Calculated properties

Crystal; Space group; Method; Result
Tl3InBr4; I4/mmm; r2SCAN+rVV10 shifted to the HSE06 gap; "calculated onset above band gap 0.08 eV; onset of direct absorption at 10 per μm 3.34 eV; direct absorption at 589 nm 1.2 per μm; efficiency of an ideal solar cell 0.5 μm thick by direct absorption 19.5 %"
Tl2VI4Cl2; C2/m; HSE06 hybrid DFT; sizes of the largest moments within atomic spheres (V) 1.00 μB